InAlP2 (space group P-4m2); HSE06; κ_L along the highest-κ_L direction (BTE, HSE06, 300 K) 44.06 W/mK